Relaxed structures from a DFT study of a free-standing (101) film of 6 cation layers cut from tetragonal (P42/nmc) Hf0.5Zr0.5O2; indexed on a 3.6 × 3.6 × 5.2 Å cell, Hf and Zr in alternate planes, bare, doped with 1 Ta for Hf and 1 N for O per 45 Å² cell

They can include metastable forms, forms that only their symmetry keeps from distorting, and reference structures, such as a clean host or a free molecule. Many lattices were held, and may come from another functional. Learned potentials proposed many of the starting structures, and made any amorphous part.

A film (11 Hf, 1 N, 47 O, 1 Ta and 12 Zr atoms), relaxed in r2SCAN+rVV10:
72
Lattice="7.1594 0 0 3.5797 6.2971 0 0 0 30.6" pbc="T T F"
O 3.571 0.231 7.026
O 7.182 0.229 7.017
O 5.392 3.722 7.213
O 8.965 3.726 7.213
Hf 3.596 4.646 7.849
Hf 7.179 4.641 7.848
Zr 1.823 1.393 7.928
Zr 5.397 1.418 7.935
O 3.604 2.322 8.507
O 7.181 2.306 8.519
O 8.966 5.832 8.749
O 5.375 5.819 8.765
O 3.583 4.436 9.918
O 7.177 4.432 9.907
O 1.822 1.665 10.159
O 5.385 1.668 10.166
Hf 7.188 2.548 10.748
Hf 3.601 2.556 10.76
Zr 5.391 5.671 10.819
Zr 8.983 5.668 10.805
O 3.608 0.231 11.408
O 7.19 0.275 11.384
O 5.37 3.774 11.65
O 8.952 3.769 11.643
O 3.54 2.335 12.828
O 7.161 2.371 12.834
O 9.012 5.908 13.124
O 5.383 5.932 13.168
Hf 3.643 0.47 13.7
Hf 7.185 0.519 13.734
Zr 5.449 3.632 13.735
Zr 8.989 3.623 13.72
O 7.225 4.537 14.288
O 3.629 4.408 14.372
O 5.359 1.745 14.565
O 1.7 1.771 14.645
O 6.966 0.224 15.763
O 3.584 0.365 15.765
O 5.512 3.851 16.046
O 8.967 3.925 16.2
Hf 3.731 4.689 16.616
Zr 5.431 1.557 16.652
Zr 1.929 1.663 16.699
Hf 7.209 4.828 16.746
O 3.702 2.561 17.242
O 7.22 2.261 17.378
O 5.337 6.026 17.434
O 8.655 6.131 17.739
O 6.808 4.412 18.708
O 3.548 4.725 18.693
O 2.026 1.797 18.962
O 5.346 1.923 19.322
Zr 5.402 5.884 19.537
Hf 7.353 2.616 19.577
Hf 3.617 2.904 19.703
Zr 9.153 5.996 19.779
N 7.35 0.589 20.378
O 8.932 3.999 20.434
O 3.592 0.062 20.52
O 4.881 4.238 20.799
O 3.058 2.311 21.609
O 7.005 2.886 21.579
O 9.175 5.962 22.06
Zr 3.738 0.545 22.542
Hf 7.16 1.026 22.463
Ta 8.991 3.768 22.548
Zr 5.422 3.978 22.707
O 5.291 6.162 22.742
O 7.33 4.784 23.248
O 5.285 1.887 23.251
O 3.44 4.195 23.411
O 8.423 2.321 23.583

A film (11 Hf, 1 N, 47 O, 1 Ta and 12 Zr atoms), relaxed in r2SCAN+rVV10:
72
Lattice="7.1594 0 0 3.5797 6.2971 0 0 0 30.4" pbc="T T F"
O 3.573 0.253 7.001
O 7.16 0.255 7.004
O 5.377 3.746 7.195
O 8.957 3.749 7.193
Hf 3.586 4.667 7.831
Hf 7.167 4.668 7.829
Zr 1.806 1.426 7.91
Zr 5.386 1.434 7.914
O 3.589 2.337 8.493
O 7.171 2.339 8.495
O 5.372 5.848 8.738
O 8.95 5.85 8.736
O 3.583 4.457 9.895
O 7.164 4.459 9.894
O 1.8 1.688 10.144
O 5.38 1.692 10.142
Hf 3.589 2.574 10.738
Hf 7.171 2.575 10.734
Zr 5.38 5.693 10.794
Zr 8.957 5.689 10.791
O 3.591 0.278 11.379
O 7.166 0.28 11.376
O 5.374 3.791 11.624
O 8.953 3.794 11.627
O 3.579 2.379 12.818
O 7.169 2.381 12.817
O 5.376 5.946 13.116
O 8.962 5.939 13.124
Hf 3.591 0.511 13.704
Hf 7.168 0.518 13.686
Zr 5.381 3.647 13.703
Zr 8.959 3.649 13.716
O 3.598 4.507 14.316
O 7.163 4.514 14.292
O 1.798 1.757 14.576
O 5.368 1.769 14.569
O 3.598 0.324 15.77
O 7.14 0.335 15.751
O 8.959 3.925 16.046
O 5.383 3.899 16.07
Zr 1.801 1.597 16.64
Zr 5.395 1.61 16.644
Hf 3.598 4.769 16.63
Hf 7.165 4.75 16.666
O 3.578 2.483 17.231
O 7.196 2.473 17.23
O 5.343 6.044 17.525
O 8.96 6.002 17.531
O 3.63 4.594 18.726
O 7.064 4.577 18.706
O 5.39 1.903 18.926
O 1.825 1.852 19.034
Hf 3.625 2.718 19.513
Hf 7.191 2.698 19.638
Zr 5.362 5.872 19.642
Zr 8.99 5.882 19.575
N 7.13 0.432 20.326
O 3.672 0.48 20.284
O 8.817 4.051 20.478
O 5.388 3.894 20.566
O 3.398 2.648 21.539
O 7.224 2.585 21.712
O 5.49 6.02 21.897
O 8.895 5.985 22.335
Zr 7.237 0.583 22.391
Hf 3.555 0.878 22.445
Zr 8.899 3.758 22.527
Ta 5.414 3.808 22.553
O 3.771 4.636 23.172
O 5.189 2.074 23.294
O 1.895 1.81 23.399
O 6.984 4.46 23.373

A film (11 Hf, 1 N, 47 O, 1 Ta and 12 Zr atoms), relaxed in r2SCAN+rVV10:
72
Lattice="7.1594 0 0 3.5797 6.2971 0 0 0 30.5" pbc="T T F"
O 3.588 0.208 6.996
O 7.159 0.208 7.003
O 5.374 3.703 7.192
O 8.958 3.7 7.192
Hf 3.587 4.621 7.828
Hf 7.166 4.623 7.827
Zr 1.798 1.388 7.91
Zr 5.379 1.38 7.909
O 3.587 2.287 8.496
O 7.166 2.296 8.488
O 5.379 5.805 8.732
O 8.95 5.801 8.737
O 3.587 4.412 9.889
O 7.162 4.413 9.894
O 1.792 1.645 10.141
O 5.381 1.644 10.142
Hf 3.586 2.527 10.736
Hf 7.166 2.532 10.732
Zr 5.379 5.646 10.787
Zr 8.954 5.647 10.793
O 3.587 0.24 11.365
O 7.168 0.225 11.383
O 5.369 3.747 11.623
O 8.957 3.749 11.623
O 3.576 2.33 12.818
O 7.161 2.333 12.81
O 5.387 5.896 13.116
O 8.951 5.902 13.119
Hf 3.587 0.469 13.71
Hf 7.172 0.465 13.677
Zr 5.383 3.611 13.702
Zr 8.969 3.598 13.706
O 3.595 4.476 14.282
O 7.177 4.452 14.307
O 1.783 1.715 14.575
O 5.358 1.727 14.569
O 7.133 0.276 15.746
O 3.555 0.272 15.772
O 5.367 3.899 16.058
O 9 3.875 16.053
Zr 1.814 1.571 16.649
Zr 5.422 1.558 16.622
Hf 3.607 4.742 16.653
Hf 7.195 4.679 16.65
O 7.19 2.463 17.112
O 3.623 2.418 17.255
O 8.926 5.964 17.528
O 5.276 6.04 17.587
O 7.022 4.51 18.683
O 3.529 4.543 18.759
O 5.478 1.828 18.935
O 1.808 1.952 19.015
Hf 3.695 2.64 19.473
Zr 9.041 5.883 19.577
Hf 7.202 2.695 19.732
Zr 5.414 5.813 19.658
O 3.674 0.495 20.238
N 7.208 0.385 20.371
O 5.33 3.859 20.561
O 8.558 4.184 20.634
O 3.226 2.664 21.455
O 7.037 2.538 21.793
O 5.593 5.921 21.962
Zr 7.316 0.504 22.433
O 8.88 6.112 22.448
Hf 3.538 0.973 22.453
Ta 5.476 3.818 22.585
Zr 8.889 3.829 22.594
O 3.719 4.669 23.108
O 1.81 1.773 23.373
O 4.922 2.238 23.425
O 7.023 4.372 23.504

A film (11 Hf, 1 N, 47 O, 1 Ta and 12 Zr atoms), relaxed in r2SCAN+rVV10:
72
Lattice="7.1594 0 0 3.5797 6.2971 0 0 0 30.9" pbc="T T F"
O 4.052 6.01 7.016
O 3.564 0.282 7.094
O 8.711 3.527 7.232
O 5.345 3.508 7.628
Zr 1.624 1.122 7.872
Hf 3.314 4.392 7.977
Hf 7.12 4.649 8.023
Zr 5.022 1.452 8.197
O 8.921 5.721 8.694
O 7.066 1.662 8.815
O 3.255 2.337 8.759
O 5.8 5.917 9.151
O 7.558 4.011 9.922
O 3.57 4.557 9.988
O 5.035 1.468 10.299
O 1.725 1.6 10.927
Hf 6.902 2.34 10.925
Zr 8.799 5.551 10.866
Hf 3.434 2.679 11.026
Zr 5.116 5.758 11.117
O 5.33 3.72 11.618
O 6.84 0.307 11.674
O 7.093 5.926 11.819
O 9.394 3.996 12.093
O 3.989 2.012 12.899
O 7.156 2.559 12.962
O 5.059 5.788 13.292
Zr 5.239 3.57 13.811
Hf 3.33 0.354 13.927
O 8.907 5.92 13.894
Hf 7.045 0.689 14.007
Zr 8.709 3.777 14.091
O 1.771 1.746 14.612
O 6.861 4.609 14.64
O 3.534 3.949 14.784
O 5.818 2.016 15.058
O 0.418 0.041 15.882
O 3.587 0.556 15.957
O 8.659 3.824 16.265
Zr 1.68 1.582 16.805
O 5.34 3.944 16.872
Hf 3.347 4.671 16.892
Zr 5.148 1.801 17.039
Hf 7.059 4.995 17.022
O 3.302 2.632 17.599
O 8.97 6.073 17.59
O 7.127 2.001 17.743
O 2.232 0.028 18.059
O 7.593 4.377 18.888
O 3.6 4.852 18.948
O 5.08 1.849 19.213
O 1.81 1.968 19.839
Zr 8.902 5.945 19.762
Hf 6.948 2.664 19.861
Hf 3.518 3.007 19.984
Zr 5.132 6.103 20.068
N 6.894 0.655 20.668
O 5.384 4.072 20.661
O 3.591 0.046 20.791
O 9.434 4.34 21.078
O 4.134 2.36 21.858
O 7.274 2.967 21.865
O 5.142 6.053 22.28
Hf 3.411 0.614 22.764
Zr 7.122 1.086 22.761
Ta 5.33 3.846 22.804
Zr 8.875 4.057 22.978
O 8.978 6.253 23.072
O 1.909 1.971 23.496
O 6.958 4.884 23.507
O 3.707 4.301 23.634
O 5.883 2.435 23.884

A film (11 Hf, 1 N, 47 O, 1 Ta and 12 Zr atoms), relaxed in r2SCAN+rVV10:
72
Lattice="7.1594 0 0 3.5797 6.2971 0 0 0 30.7" pbc="T T F"
O 3.649 0.151 7.004
O 7.208 0.155 7.004
O 8.935 3.645 7.213
O 5.367 3.656 7.208
Hf 3.582 4.574 7.839
Hf 7.157 4.575 7.849
Zr 5.3 1.328 7.912
Zr 1.727 1.358 7.926
O 3.553 2.245 8.495
O 7.122 2.23 8.519
O 5.402 5.768 8.744
O 8.981 5.757 8.755
O 3.614 4.355 9.899
O 7.182 4.36 9.91
O 1.778 1.622 10.156
O 5.321 1.597 10.164
Hf 7.118 2.462 10.744
Hf 3.552 2.494 10.769
Zr 5.333 5.595 10.79
Zr 8.926 5.625 10.812
O 7.141 0.209 11.315
O 3.535 0.173 11.424
O 5.39 3.701 11.652
O 9.005 3.731 11.653
O 7.237 2.248 12.814
O 3.624 2.286 12.869
O 5.272 5.861 13.137
O 8.963 5.966 13.126
Hf 3.508 0.369 13.684
Zr 8.894 3.527 13.699
Zr 5.315 3.616 13.741
Hf 7.124 0.465 13.788
O 7.144 4.479 14.052
O 3.488 4.434 14.381
O 1.83 1.651 14.638
O 5.542 1.795 14.695
O 3.772 0.144 15.735
O 7.215 0.263 15.915
O 5.392 4.192 15.995
O 8.775 3.827 16.054
Hf 3.464 4.592 16.6
Zr 5.309 1.4 16.674
Zr 1.683 1.655 16.713
Hf 7.101 4.752 16.839
O 3.594 2.458 16.904
O 6.985 2.493 17.319
O 9.007 5.83 17.665
O 5.71 6.254 17.821
O 4.077 4.39 18.594
O 1.794 2.465 18.824
O 5.21 1.774 19.033
O 7.145 4.587 18.961
Hf 7.034 2.597 19.531
O 7.27 0.434 19.718
Ta 5.301 5.669 19.689
Zr 8.745 5.992 19.736
Zr 3.511 2.755 19.79
N 3.26 0.529 20.289
O 5.439 3.873 20.636
O 9.379 4.29 20.738
O 7.55 2.43 21.499
O 5.367 0.367 21.859
O 5.036 6.003 21.874
O 3.66 2.611 21.954
Hf 3.296 0.584 22.354
Zr 8.971 3.717 22.657
Zr 5.186 3.929 22.723
Hf 7.075 0.939 22.788
O 7.185 4.875 23.01
O 1.819 1.747 23.498
O 3.41 4.805 23.466
O 5.94 2.336 23.696

A film (11 Hf, 1 N, 47 O, 1 Ta and 12 Zr atoms), relaxed in r2SCAN+rVV10:
72
Lattice="7.1594 0 0 3.5797 6.2971 0 0 0 30.7" pbc="T T F"
O 3.543 0.166 7.01
O 7.165 0.167 7.005
O 5.38 3.654 7.21
O 8.951 3.67 7.201
Hf 3.579 4.583 7.838
Hf 7.167 4.582 7.844
Zr 1.818 1.323 7.909
Zr 5.391 1.371 7.929
O 7.178 2.242 8.513
O 3.589 2.257 8.494
O 8.943 5.775 8.737
O 5.358 5.758 8.756
O 3.56 4.368 9.901
O 7.16 4.371 9.904
O 1.821 1.601 10.159
O 5.37 1.623 10.151
Hf 7.184 2.476 10.741
Hf 3.59 2.5 10.76
Zr 5.384 5.628 10.811
Zr 8.978 5.602 10.787
O 7.171 0.213 11.334
O 3.613 0.179 11.417
O 5.339 3.726 11.639
O 8.939 3.709 11.644
O 7.108 2.264 12.815
O 3.545 2.292 12.854
O 5.354 5.945 13.123
O 9.028 5.865 13.134
Hf 3.636 0.383 13.684
Zr 5.42 3.539 13.693
Zr 8.994 3.611 13.733
Hf 7.186 0.464 13.767
O 7.171 4.48 14.085
O 3.66 4.431 14.368
O 5.339 1.662 14.618
O 1.658 1.768 14.667
O 3.429 0.159 15.742
O 7.105 0.26 15.887
O 8.927 4.157 15.995
O 5.528 3.833 16.051
Hf 3.685 4.597 16.6
Zr 1.846 1.411 16.66
Zr 5.457 1.644 16.695
Hf 7.213 4.745 16.811
O 3.561 2.459 16.883
O 7.32 2.48 17.294
O 5.313 5.843 17.651
O 8.652 6.226 17.803
O 3.11 4.366 18.6
O 5.344 2.436 18.811
O 7.177 4.594 18.935
O 1.959 1.78 19.029
Zr 7.266 2.596 19.524
O 7.061 0.408 19.726
Ta 9.025 5.664 19.676
Zr 5.58 5.986 19.723
Hf 3.64 2.753 19.801
N 3.906 0.529 20.278
O 8.903 3.877 20.63
O 4.961 4.258 20.717
O 6.79 2.416 21.512
O 1.797 0.343 21.855
O 3.501 2.604 21.937
O 9.285 5.999 21.88
Hf 3.87 0.575 22.346
Zr 5.356 3.706 22.649
Zr 9.136 3.92 22.719
Hf 7.255 0.921 22.794
O 7.141 4.862 23.005
O 5.341 1.745 23.492
O 3.756 4.792 23.459
O 8.395 2.319 23.695

A film (11 Hf, 1 N, 47 O, 1 Ta and 12 Zr atoms), relaxed in r2SCAN+rVV10:
72
Lattice="7.1594 0 0 3.5797 6.2971 0 0 0 30.7" pbc="T T F"
O 3.528 0.164 6.999
O 7.097 0.164 7.003
O 5.366 3.664 7.2
O 8.954 3.656 7.205
Hf 3.576 4.583 7.841
Hf 7.152 4.582 7.834
Zr 5.425 1.34 7.91
Zr 1.838 1.359 7.918
O 3.603 2.241 8.508
O 7.176 2.255 8.491
O 5.337 5.772 8.741
O 8.915 5.765 8.746
O 3.557 4.369 9.902
O 7.129 4.367 9.896
O 1.794 1.621 10.15
O 5.403 1.605 10.156
Hf 3.605 2.475 10.739
Hf 7.176 2.499 10.76
Zr 5.392 5.606 10.789
Zr 8.959 5.625 10.8
O 3.589 0.213 11.331
O 7.184 0.179 11.413
O 5.353 3.711 11.643
O 8.905 3.728 11.639
O 3.52 2.269 12.81
O 7.127 2.294 12.851
O 5.44 5.872 13.133
O 8.925 5.925 13.125
Hf 7.199 0.385 13.684
Zr 5.405 3.611 13.726
Zr 8.989 3.558 13.695
Hf 3.6 0.467 13.76
O 3.593 4.479 14.086
O 7.217 4.423 14.388
O 1.768 1.673 14.618
O 5.244 1.762 14.638
O 6.993 0.162 15.734
O 3.538 0.266 15.865
O 9.108 3.864 16.083
O 5.322 4.068 16.055
Zr 5.424 1.475 16.642
Hf 7.25 4.609 16.627
Zr 1.874 1.635 16.675
O 7.171 2.462 16.826
Hf 3.623 4.782 16.848
O 3.694 2.448 17.383
O 8.897 5.92 17.663
O 5.119 6.201 17.727
O 6.813 4.288 18.653
O 1.7 2.426 18.945
O 5.636 1.886 19.01
O 3.538 4.6 18.973
Hf 3.746 2.615 19.546
Zr 5.464 5.685 19.699
Zr 9.137 6.028 19.742
O 3.59 0.516 19.76
Ta 7.246 2.744 19.888
N 7.408 0.644 20.331
O 5.319 3.786 20.665
O 8.424 4.291 20.742
O 3.15 2.485 21.508
O 5.349 0.301 21.944
O 7.086 2.625 21.928
O 5.66 6.016 21.953
Hf 7.411 0.601 22.394
Zr 8.898 3.773 22.693
Zr 5.511 3.943 22.749
Hf 3.617 0.995 22.762
O 3.541 4.877 23.051
O 1.732 1.805 23.52
O 7.283 4.736 23.521
O 4.792 2.335 23.701

A film (11 Hf, 1 N, 47 O, 1 Ta and 12 Zr atoms), relaxed in r2SCAN+rVV10:
72
Lattice="7.1594 0 0 3.5797 6.2971 0 0 0 30.9" pbc="T T F"
O 4.093 6.018 6.978
O 3.602 0.289 7.059
O 8.751 3.538 7.196
O 5.383 3.515 7.591
Zr 1.664 1.127 7.844
Hf 3.353 4.402 7.94
Hf 7.158 4.655 7.985
Zr 5.059 1.46 8.158
O 3.294 2.346 8.723
O 8.96 5.73 8.657
O 7.103 1.671 8.777
O 5.838 5.921 9.118
O 7.597 4.019 9.885
O 3.608 4.565 9.952
O 5.073 1.475 10.262
Zr 8.837 5.56 10.826
O 1.764 1.606 10.886
Hf 6.941 2.347 10.886
Hf 3.474 2.686 10.986
Zr 5.153 5.762 11.087
O 6.876 0.315 11.636
O 5.369 3.724 11.583
O 7.132 5.932 11.784
O 9.43 4.003 12.051
O 4.028 2.017 12.861
O 7.194 2.565 12.924
O 5.095 5.796 13.256
Zr 5.278 3.562 13.785
Hf 3.366 0.36 13.885
O 8.942 5.925 13.852
Hf 7.076 0.697 13.972
Zr 8.742 3.787 14.038
O 1.816 1.756 14.564
O 6.897 4.618 14.595
O 3.564 3.962 14.741
O 5.865 2.02 15.033
O 0.466 0.045 15.842
O 3.623 0.548 15.925
O 8.678 3.831 16.215
Zr 1.713 1.594 16.737
O 5.385 3.953 16.83
Hf 3.385 4.664 16.838
Hf 7.094 5.004 16.956
Zr 5.178 1.798 17.069
O 3.323 2.642 17.497
O 9.04 6.054 17.557
O 7.194 2.025 17.734
O 2.253 0.04 18.022
O 7.611 4.431 18.86
O 3.634 4.776 18.924
N 5.066 1.842 19.246
Zr 8.934 5.948 19.733
O 1.963 2.028 19.812
Hf 6.957 2.719 19.786
Ta 3.62 2.988 19.968
Zr 5.261 6.063 20.01
O 7.045 0.676 20.519
O 5.423 4.082 20.568
O 7.199 6.273 20.768
O 9.544 4.384 21.02
O 4.018 2.428 21.793
O 7.313 2.939 21.792
O 5.17 6.113 22.212
Hf 3.447 0.621 22.74
O 5.485 0.048 22.75
Hf 7.214 1.195 22.797
Zr 5.399 3.902 22.879
Zr 9 4.129 22.959
O 1.932 1.969 23.513
O 7.118 4.98 23.546
O 3.648 4.391 23.726
O 6.004 2.352 23.922

A film (11 Hf, 1 N, 47 O, 1 Ta and 12 Zr atoms), relaxed in r2SCAN+rVV10:
72
Lattice="7.1594 0 0 3.5797 6.2971 0 0 0 30.5" pbc="T T F"
O 3.582 0.252 6.997
O 7.186 0.253 6.986
O 5.376 3.73 7.189
O 8.95 3.756 7.174
Hf 3.581 4.666 7.82
Hf 7.168 4.663 7.819
Zr 1.783 1.403 7.889
Zr 5.363 1.454 7.91
O 3.567 2.342 8.479
O 7.172 2.33 8.491
O 5.371 5.842 8.727
O 8.965 5.847 8.718
O 3.605 4.453 9.888
O 7.147 4.454 9.88
O 1.797 1.665 10.142
O 5.365 1.709 10.117
Hf 3.569 2.569 10.723
Hf 7.173 2.564 10.731
Zr 5.372 5.694 10.79
Zr 8.955 5.682 10.764
O 7.141 0.289 11.343
O 3.607 0.273 11.365
O 5.382 3.772 11.635
O 8.945 3.798 11.589
O 3.496 2.368 12.811
O 7.245 2.364 12.829
O 8.962 5.899 13.12
O 5.368 6.009 13.072
Hf 3.602 0.497 13.671
Hf 7.149 0.493 13.701
Zr 5.381 3.63 13.689
Zr 8.956 3.648 13.701
O 7.118 4.538 14.244
O 3.637 4.512 14.259
O 5.358 1.764 14.521
O 1.799 1.747 14.697
O 3.649 0.325 15.74
O 7.078 0.313 15.737
O 8.94 4.042 15.892
O 5.406 3.848 16.099
Zr 5.352 1.609 16.642
Zr 3.582 4.728 16.633
Hf 7.183 4.76 16.606
Ta 1.833 1.571 16.653
O 7.317 2.464 17.145
N 3.427 2.461 17.202
O 5.405 6.089 17.428
O 8.971 5.99 17.556
O 3.767 4.604 18.745
O 7.098 4.592 18.662
O 5.405 1.979 18.884
O 1.705 1.719 19.037
Hf 3.498 2.656 19.416
Hf 7.155 2.739 19.634
Zr 5.368 5.843 19.64
Zr 8.892 5.787 19.588
O 3.624 0.505 20.122
O 7.052 0.388 20.253
O 8.957 3.899 20.33
O 5.659 4.011 20.596
O 3.653 2.651 21.495
O 7.387 2.449 21.679
O 5.395 6.244 21.839
O 8.831 5.938 21.868
Hf 7.002 0.512 22.365
Hf 3.572 0.881 22.413
Zr 8.967 3.71 22.531
Zr 5.458 3.77 22.593
O 3.652 4.789 23.127
O 5.43 1.769 23.252
O 7.172 4.537 23.293
O 2.247 2.008 23.514

A film (11 Hf, 1 N, 47 O, 1 Ta and 12 Zr atoms), relaxed in r2SCAN+rVV10:
72
Lattice="7.1594 0 0 3.5797 6.2971 0 0 0 30.5" pbc="T T F"
O 3.611 0.216 6.998
O 7.147 0.216 7.001
O 5.377 3.715 7.189
O 8.959 3.707 7.186
Hf 3.59 4.626 7.826
Hf 7.167 4.627 7.826
Zr 1.797 1.402 7.908
Zr 5.377 1.365 7.908
O 3.582 2.301 8.49
O 7.172 2.304 8.485
O 5.381 5.818 8.721
O 8.956 5.794 8.749
O 3.605 4.422 9.891
O 7.153 4.421 9.894
O 1.795 1.64 10.138
O 5.379 1.646 10.127
Hf 3.587 2.533 10.719
Hf 7.166 2.534 10.717
Zr 5.377 5.649 10.783
Zr 8.955 5.645 10.813
O 3.591 0.245 11.376
O 7.161 0.239 11.384
O 5.376 3.728 11.607
O 8.961 3.749 11.621
O 3.572 2.347 12.806
O 7.19 2.346 12.798
O 5.379 5.866 13.075
O 8.953 5.881 13.147
Hf 3.567 0.486 13.691
Hf 7.185 0.487 13.684
Zr 5.368 3.596 13.667
Zr 8.952 3.563 13.729
O 3.615 4.449 14.352
O 7.124 4.427 14.363
N 1.803 1.644 14.648
O 5.389 1.759 14.555
O 3.757 0.258 15.751
O 7.054 0.293 15.772
O 8.947 3.835 16.069
O 5.366 3.767 16.22
Ta 1.749 1.574 16.542
Zr 5.361 1.526 16.64
Zr 3.575 4.728 16.629
Hf 7.158 4.719 16.614
O 7.272 2.363 17.232
O 3.428 2.313 17.251
O 5.402 6.086 17.401
O 8.978 5.924 17.571
O 3.742 4.515 18.716
O 7.079 4.545 18.68
O 5.363 1.902 18.895
O 1.732 1.697 19.128
Hf 3.512 2.615 19.514
Hf 7.136 2.677 19.618
Zr 8.883 5.741 19.604
Zr 5.358 5.808 19.614
O 7.047 0.341 20.237
O 3.613 0.426 20.168
O 8.949 3.869 20.374
O 5.557 3.929 20.565
O 3.611 2.56 21.549
O 7.324 2.424 21.678
O 5.363 6.172 21.823
O 8.848 5.913 21.882
Hf 7.006 0.484 22.375
Hf 3.538 0.754 22.448
Zr 8.954 3.656 22.541
Zr 5.432 3.702 22.579
O 3.629 4.717 23.132
O 7.142 4.564 23.246
O 5.408 1.727 23.281
O 2.151 1.908 23.502

A film (11 Hf, 1 N, 47 O, 1 Ta and 12 Zr atoms), relaxed in r2SCAN+rVV10:
72
Lattice="7.1594 0 0 3.5797 6.2971 0 0 0 30.4" pbc="T T F"
O 3.735 0.266 6.994
O 7.134 0.292 7.171
O 5.298 3.792 7.245
O 8.962 3.726 7.263
Zr 5.271 1.369 7.946
Hf 3.556 4.655 7.882
Hf 7.114 4.701 7.947
Zr 1.667 1.525 8.024
O 7.094 2.471 8.508
O 3.522 2.306 8.645
O 8.854 5.798 8.827
O 5.513 5.914 8.794
O 3.627 4.518 9.907
O 7.12 4.46 10.087
O 5.382 1.647 10.169
O 1.657 1.703 10.224
Hf 3.54 2.57 10.796
Hf 7.062 2.568 10.8
Zr 5.323 5.682 10.899
Zr 8.9 5.702 10.869
O 3.557 0.404 11.335
O 7.087 0.225 11.567
O 5.212 3.714 11.688
O 9.118 3.818 11.718
O 7.187 2.444 12.832
O 3.557 2.287 13.01
N 5.474 5.901 13.168
O 8.76 5.96 13.223
Ta 3.466 0.489 13.731
Hf 7.158 0.517 13.767
Zr 8.908 3.625 13.788
Zr 5.356 3.675 13.784
O 3.527 4.577 14.299
O 7.157 4.391 14.524
O 1.682 1.733 14.64
O 5.556 1.788 14.658
O 3.578 0.357 15.687
O 7.179 0.302 15.899
O 8.988 3.846 16.14
O 5.294 3.891 16.128
Zr 1.763 1.586 16.731
Zr 5.379 1.592 16.69
Hf 3.55 4.743 16.696
Hf 7.146 4.741 16.697
O 7.143 2.52 17.275
O 3.579 2.387 17.352
O 8.837 5.991 17.545
O 5.501 5.998 17.573
O 3.575 4.602 18.74
O 7.17 4.561 18.812
O 1.751 1.82 19.035
O 5.394 1.8 19.054
Hf 3.576 2.686 19.602
Hf 7.148 2.693 19.634
Zr 5.378 5.798 19.669
Zr 8.93 5.803 19.66
O 3.569 0.444 20.249
O 7.16 0.381 20.292
O 5.337 3.901 20.5
O 8.987 3.903 20.508
O 3.588 2.522 21.668
O 7.157 2.522 21.67
O 5.385 6.048 21.9
O 8.924 6.058 21.889
Hf 7.152 0.612 22.455
Hf 3.571 0.663 22.472
Zr 5.373 3.692 22.594
Zr 8.945 3.697 22.592
O 3.575 4.694 23.201
O 7.16 4.651 23.223
O 1.802 1.796 23.398
O 5.369 1.795 23.406

A film (11 Hf, 1 N, 47 O, 1 Ta and 12 Zr atoms), relaxed in r2SCAN+rVV10:
72
Lattice="7.1594 0 0 3.5797 6.2971 0 0 0 30.9" pbc="T T F"
O 10.242 6.033 7
O 3.569 0.31 7.108
O 5.578 3.554 7.224
O 8.945 3.529 7.635
Zr 5.504 1.133 7.86
Hf 3.823 4.418 7.966
Hf 7.163 4.655 8.059
Zr 2.113 1.478 8.186
O 5.352 5.75 8.684
O 7.217 1.684 8.824
O 3.884 2.367 8.758
O 8.506 5.942 9.157
O 6.711 4.023 9.931
O 3.567 4.567 9.99
O 2.117 1.489 10.283
Hf 7.383 2.312 10.933
Zr 5.434 5.604 10.863
O 5.368 1.628 10.959
Hf 3.682 2.712 11.001
Zr 9.193 5.794 11.125
O 8.96 3.731 11.621
N 0.281 0.329 11.747
O 7.155 5.914 11.895
O 4.867 3.996 12.145
O 3.075 2.017 12.92
O 7.152 2.639 13.023
O 9.194 5.748 13.347
Zr 9.026 3.597 13.759
Hf 3.763 0.366 13.879
Hf 7.219 0.695 13.895
Zr 5.561 3.79 14.07
O 5.359 5.904 14.058
O 5.35 1.742 14.582
O 7.431 4.617 14.747
O 3.56 3.884 14.814
O 1.297 1.993 15.165
O 6.6 0.002 15.852
O 3.493 0.649 15.952
O 5.606 3.779 16.309
Zr 5.451 1.579 16.744
Zr 3.737 4.688 16.823
Hf 7.205 5.027 16.909
Ta 1.985 1.807 16.985
O 8.893 3.841 16.978
O 3.739 2.57 17.545
O 5.344 6.153 17.503
O 7.236 1.923 17.67
O 8.472 6.286 17.992
O 6.63 4.382 18.797
O 3.594 4.882 18.891
O 2.041 1.805 19.145
O 5.356 1.97 19.696
Hf 7.356 2.722 19.748
Zr 5.429 5.915 19.714
Hf 3.623 3.005 19.924
Zr 9.153 6.081 19.975
O 8.893 4.07 20.44
O 7.39 0.681 20.537
O 3.587 0.044 20.667
O 4.864 4.349 20.982
O 3.091 2.386 21.781
O 7.046 2.927 21.755
O 9.193 6.09 22.141
O 1.722 0.02 22.739
Hf 3.753 0.618 22.68
Hf 7.157 1.173 22.761
Zr 8.968 3.864 22.825
Zr 5.378 4.115 22.946
O 5.262 1.945 23.457
O 7.252 4.969 23.49
O 3.555 4.377 23.678
O 8.319 2.35 23.9
